First-principles data

compound	symmetry	system	expt.	method	remark	theoretical E_g [eV]
Al₃P₂As	No. 156	+2.25% shear strain between [1-100] and [11-20]	-	GW (G₀W₀@LDA)	-	1.66
TiWO₄	No. 65	+1.5% biaxial strain in the (001) plane	-	r²SCAN	-	0.00
SnHf₃O₈	No. 38	-	-	HSE06@PBE	-	4.39
Ba2FeNbO6	P4/mmm	+1.5% biaxial strain in the (001) plane	-	GGA-PBE	not the ground state	0.00
Mg4HfSiO8	C2/m	-	-	HSE06@PBE	-	5.03
SnGe	No. 13	-	-	LAK	-	0.00
pyrite-type GeO₂	-	on the lattice of RuO2	unstrained GeO2 (rutile, P42/mnm): band gap = 4.68 eV	DFT-LDA	-	0.41
GaAl2B2N5	R3m	R3m order with 12% unlike pairs	-	HSEsol	-	3.56
Au₂ThGe₂	No. 129	-	-	GGA-PBEsol	-	0.00
ZnMgSiGeO₆	No. 146	+1% uniaxial strain along [0001]	-	GLLB-SC	-	5.72
GeSi₅N₈	No. 166	at 1.5 GPa	-	HSE06@PBE	-	3.66
GaAlSb2	P3m1	-	-	GW (G₀W₀@PBE)	-	0.85
Ge₃SiO₈	No. 3	-2.25% biaxial strain in the (100) plane, other dimensions held	-	HSE06@PBE	-	5.23
CrO₃	No. 40	-	band gap = 2.0 eV	r²SCANh	-	3.01
akimotoite (MgSiO3)	R-3	-	MgSiO3 (enstatite, Pbca): band gap = 8.8 eV (300 K, normal-incidence specular reflectance)	HSE06@PBE	-	7.66
Zn₂Mg₂S₃Se	No. 156	-	-	GGA-PBEsol	-	1.75
Sn5Si3	P-43m	on the lattice of Sn5Ge3	-	DFT-LDA	-	0.00
KTlI2	P4/mmm	-	-	GW (G₀W₀@PBE)	-	3.91
α-MoTe₂	-	-1.5% biaxial strain in the (0001) plane	unstrained MoTe2 (P63/mmc): band gap = 1.0 eV (indirect, bulk)	HSE06@PBE	-	1.13
Sn₂TiS₆	-	nanosheet	-	HSE03	-	1.22
GaInTe₂	No. 123	-	-	PW91	-	0.00
MnVAsP	P3m1	at 1.5 GPa	-	DFT-LDA	-	0.00
Ti₆CN₅	No. 12	+1.5% biaxial strain in the (100) plane	-	GGA-PBEsol	-	0.00
Li₂PNbS₆	No. 146	+2% uniaxial strain along [1-100], other dimensions held	-	PBE0@PBE	-	2.17
Al₄TeSeP₂	No. 42	at 1.5 GPa	-	DFT-LDA	-	0.00
SiGe	P3m1	-	Si0.5Ge0.5 (alloy, amorphous): optical gap = 1.45 eV (film, hydrogenated a-Si,Ge:H, about 50 at.% Ge, glow discharge, Tauc plot)	mBJ	-	1.00
AlNbN₂	No. 164	-	-	r²SCAN	-	0.00
rock-salt KCl	Fm-3m	-	band gap = 8.5 eV (rock-salt, approximate)	HSE06@PBE	-	6.52
PtNbSe₄	No. 10	-	-	DFT-LDA	-	0.00
GaInS₂	-	nanosheet, +0.5% biaxial strain in its plane	-	GGA-PBEsol	-	1.95
tetragonal SiS2	I-42d	-	-	PBEsol+SOC	-	3.18
2H-WSe₂	No. 194	-1.2% biaxial strain in the (0001) plane	WSe2 (P63/mmc): band gap = 1.2 eV (n-type)	r²SCAN+D3(BJ)-ATM	-	1.21